Computed values

compound; space group; functional; Stokes shift of the Ce³⁺ emission [eV]
SrCa2AlO4F; I4/mcm; PBEsol ΔSCF; 0.17